Computed values

r2SCAN+rVV10 predicts that HNMe2 adsorbed on α-quartz SiO2(0001) with 9.7 geminal silanols per nm² (non-dissociative adsorption, θ = 0.70 nm⁻²) (remark: this method missed its lab check) has a binding energy to the surface (negative if bound) of -0.81 eV.

RPA@PBEsol//r2SCAN+rVV10 gives SiMe3(NMe2) adsorbed on Si(100)-(2×1), with one H on each dimer atom (non-dissociative adsorption, θ = 0.85 nm⁻²) (remark: not checked against measurements) a binding energy to the surface (negative if bound) of -0.29 eV.

RPBE-D3//r2SCAN+rVV10 predicts that Zr(NEt2)4 adsorbed on hydroxylated α-Al2O3(0001), with 15.3 bridging OH per nm² (coverage 0.73 per nm², intact) (remark: not checked against measurements) has a binding energy to the surface (negative if bound) of -1.26 eV.

RPBE-D3//r2SCAN+rVV10 gives SiMe2Cl2 adsorbed on amorphous HfO2 with 6.7 OH per nm² (non-dissociative adsorption, θ = 0.84 nm⁻²) (remark: not checked against measurements; one small patch, and a learned potential made the glass; at best metastable, as a reacted form is lower in r2SCAN+rVV10; a bond of the surface opens) a binding energy to the surface (negative if bound) of -0.69 eV.